compound & system & functional & remark & isotropic ⁵⁷Fe hyperfine coupling constant A$_{iso}$ [MHz] & iron-57 axial hyperfine constant (A∥ − A$_{iso}$)/2 [MHz] \\
\hline
GaAs & iron interstitial (Fe$_{\mathrm{i}}$), charge +1, spin 3/2, about C3v symmetry, nucleus: Fe with 4 Ga at 2.56 to 2.62 Å and 6 As at 2.78 to 2.89 Å, part of the defect and with the most spin & HSE06 & transition-metal guests' couplings missed their lab check; the orbital term is left out, and may be large & -15.9 & 2.48 \\
GaN & iron–cadmium defect pair (Fe$_{\mathrm{Ga}}$–Cd$_{\mathrm{Ga}}$), charge -1, spin 5/2, about Cs symmetry, nucleus: Fe with 4 N at 1.90 to 1.99 Å, part of the defect and with the most spin & PBEsol on HSE06 geometries & transition-metal guests' couplings missed their lab check; the orbital term is left out, and may be large & -11.1 & -0.25 \\